Simulation summary

Crystal; System; Theory; Remark; Result
RuO(C6H6)* dissociation to Ru(C6H6)* + O* at the (0001) surface of ruthenium; -; r2SCAN+rVV10//rev-vdW-DF2; this method puts whole depositions too far uphill; energy of reaction with all species adsorbed separately -0.50 eV
Si(100)-(2×1) with Cl-Si-Si-Cl surface dimers (one Cl per dimer atom); reaction Cl* + SiH3Me → H* + SiH2MeCl (SiH3Me = methylsilane), 1.18 nm² cell; optB88-vdW//r2SCAN+rVV10; not checked against measurements; "reaction energy with the products still adsorbed, referenced to the separated reactants -0.15 eV; ΔE_rxn (separated reactants → separated products) -0.07 eV"
β-phase Si3N4(0001) at coverages of 6.0 NH2 nm⁻² and 6.0 NH nm⁻²; "reaction N-SiH2I* + H → N-SiH2* + HI (ligand's removal by a hydrogen atom; following N-H* + SiH2I2 → N-SiH2I* + HI; the grafted Si is bonded to one NH of the surface), 1.50 nm² cell"; HSE06-D3(BJ)//r2SCAN+rVV10; not checked against measurements; "ΔE_rxn (separated reactants → separated products) 0.41 eV; ΔE (separated reactants → adsorbed products, before desorption) 0.05 eV; volatile by-product desorption energy 0.36 eV"
clean tungsten (110) surface; "reaction [C5H13O2Si]* + Mo(CO)6 → [C5H13O2Si]Mo(CO)5* + CO at a full inhibitor layer of trimethoxy(propyl)silane (bound by Si(nPr)(OMe)3 → SiC5H13O2* + CH2O* + ½ H2; 2.0 per nm²), 1.48 nm² cell"; r2SCAN+rVV10; not checked against measurements; reaction energy with the products still adsorbed, referenced to the separated reactants 1.02 eV
Al(CH3)2* + CoCl2* → Al(CH3)2Cl* + CoCl* on CoAl(110) (Al/Co termination); -; r2SCAN+rVV10//rev-vdW-DF2; "this method puts whole depositions too far uphill; the energy of spin polarization is rev-vdW-DF2's; the program warned about an electronic state; the slab's lower magnetic state isn't used"; energy of reaction with all species adsorbed separately -0.16 eV
the reaction AlClF2* → AlF2* + Cl* on Al-terminated γ-TiAl(110); -; rev-vdW-DF2; this method puts whole depositions too far uphill; energy of reaction with all species adsorbed separately 0.43 eV
reaction N2H4* + I* → NH2NH* + HI* on the Mo(110) surface; -; rev-vdW-DF2; not checked against measurements; energy of reaction with all species adsorbed separately 1.19 eV
amorphous SiO2 surface bearing 4.1 OH groups per nm²; "reaction Mo(CO)6 → Mo(CO)5* + CO at a full inhibitor layer of butylphosphonic acid (bound by BuPO3H2 + OH* → PC4H10O3* + H2O; 3.4 per nm²), 1.45 nm² cell"; HSE06-D3(BJ)//r2SCAN+rVV10; "not checked against measurements; one patch of a glass that a learned potential made; the slab has a lower form"; "reaction energy with the products still adsorbed, referenced to the separated reactants 1.74 eV; ΔE_rxn (separated reactants → separated products) 1.93 eV"
HCO* → CO* + H* on the Si-terminated TaSi2(10-12) surface; -; rev-vdW-DF2; not checked against measurements; energy of reaction with all species adsorbed separately -0.15 eV
the reaction C2H4* → 2 CH2* on Mo/N-terminated β-Mo2N(001); -; r2SCAN+rVV10//rev-vdW-DF2; not checked against measurements; energy of reaction with all species adsorbed separately 0.05 eV
reaction SiH3N(CH3)2* → N(CH3)2* + SiH3* on Ru/Si-terminated CsCl-type RuSi(110); -; RPBE//rev-vdW-DF2; not checked against measurements; energy of reaction with all species adsorbed separately 0.62 eV
Al(CH3)3* + RhCl3* → Al(CH3)3Cl* + RhCl2* on RhAl(110) (Al/Rh termination); -; optB88-vdW//rev-vdW-DF2; "this method puts whole depositions too far uphill; a pose with a barely broken bond is lower"; energy of reaction with all species adsorbed separately -0.43 eV
hydroxylated monoclinic ZrO2(-111) facet bearing 4.5 bridging OH groups per square nanometer; "reaction [C4H11O3P]* + Ru(tmm)(CO)3 → [C4H11O3P]Ru(tmm)(CO)2* + CO (Ru(tmm)(CO)3 = tricarbonyl(trimethylenemethane)ruthenium) at a full inhibitor layer of butylphosphonic acid (bound by BuPO3H2 + OH* → PC4H10O3* + H2O; 4.5 per nm²), less one molecule per cell,, 1.33 nm² cell"; ωB97M-V//r2SCAN+rVV10; "not checked against measurements; the reference layer relaxed to a lower form"; "reaction energy with the products still adsorbed, referenced to the separated reactants 1.06 eV; ΔE_rxn (separated reactants → separated products) 1.26 eV"
Si3H8(a) + I(a) → SiH3SiH2SiH2(a) + HI(a) step on the Si termination of TiSi(210) (axis lengths b < c < a); -; optB88-vdW//rev-vdW-DF2; "not checked against measurements; an adsorbate has partly split"; energy of reaction with all species adsorbed separately 0.92 eV
amorphous Al2O3 surface bearing 7.2 OH groups per nm²; reaction SiH3Me → SiH2Me* + H* (SiH3Me = methylsilane), 1.11 nm² cell; ωB97M-V//r2SCAN+rVV10; "not checked against measurements; one patch of a glass that a learned potential made; the slab has a lower form"; reaction energy with the products still adsorbed, referenced to the separated reactants 0.26 eV
clean copper (111) surface; "reaction Ru(EtCp)2 → C14H17Ru* + H* (by C-H scission; Ru(EtCp)2 = bis(ethylcyclopentadienyl)ruthenium) at a full inhibitor layer of 3-hexyne (bound by hexyne → C6H9* + ½ H2; 2.7 per nm²), 1.48 nm² cell"; r2SCAN+rVV10; "not checked against measurements; the inhibitors move aside, over an unknown barrier"; reaction energy with the products still adsorbed, referenced to the separated reactants 0.37 eV
RuAl(110) with 1.0 fluorine atoms per square nanometre on the terrace; etch step *AlF2 + *F → AlF3(g) (the Al is an adatom, and takes F from the terrace), 1.00 nm² cell; rev-vdW-DF2//r2SCAN+rVV10; "not checked against measurements; its electronic state is in doubt; r2SCAN+rVV10's magnetism here may be an artefact"; "overall reaction energy to the desorbed products 1.17 eV; ΔE to the adsorbed final state, prior to desorption -0.46 eV; ΔE_des of the gaseous product 1.63 eV; ΔE_reaction (product adsorbed, most stable form found) -0.45 eV; desorption energy of the gaseous product from its lowest adsorbed form found 1.62 eV"
PO* → O* + P* on Ni-terminated δ-Ni2Si(100) (b < a < c setting); -; rev-vdW-DF2; "not checked against measurements; the surface itself rearranges"; energy of reaction with all species adsorbed separately -0.59 eV
cyclo[CCH2CH2CHCHCH2CH2CH](ads) + O(ads) → cyclo[CCH2CH2CHCCH2CH2CH](ads) + OH(ads) on Ir(111); -; rev-vdW-DF2; not checked against measurements; energy of reaction with all species adsorbed separately -0.21 eV
CH2CHCHCCH2(ads) → CH2CCHCCH2(ads) + H(ads) on NiSi(010) (Ni/Si termination, b < a < c); -; optB88-vdW//rev-vdW-DF2; not checked against measurements; energy of reaction with all species adsorbed separately 0.05 eV
reaction Ir(cod)* → Ir(cyclo[CCH2CH2CHCHCH2CH2CH])* + H* on Si-terminated IrSi(011) (axes b < a < c); cod: 1,5-cyclooctadiene; RPBE//rev-vdW-DF2; this method puts whole depositions too far uphill; energy of reaction with all species adsorbed separately 0.52 eV
clean Si(001)-2×1, strained by +3.0% in its plane; reaction 2 As (top layer) → As2(g) + a dimer vacancy (desorption of a group V dimer) at the two atoms of one dimer (bare As and bare As), 2.51 nm² cell; rev-vdW-DF2//r2SCAN+rVV10; not checked against measurements; reaction energy ΔE_r to the isolated products 4.86 eV
reaction CHC(CF3)O* + O* → CC(CF3)O* + OH* on the Rh(211) surface; -; RPBE//rev-vdW-DF2; not checked against measurements; energy of reaction with all species adsorbed separately -0.52 eV
amorphous HfO2 surface bearing 6.7 OH groups per nm²; "reaction [C4H9S]* + HfCp(NMe2)3 → NMe2* + [C4H9S]Hf(C5H5)(NMe2)2 (HfCp(NMe2)3 = (cyclopentadienyl)tris(dimethylamido)hafnium) at a full inhibitor layer of butanethiol (bound by BuSH + OH* → C4H9S* + H2O; 3.3 per nm²), 1.19 nm² cell"; HSE06-D3(BJ)//r2SCAN+rVV10; "not checked against measurements; one patch of a glass that a learned potential made"; "reaction energy with the products still adsorbed, referenced to the separated reactants -0.39 eV; ΔE_rxn (separated reactants → separated products) 0.10 eV"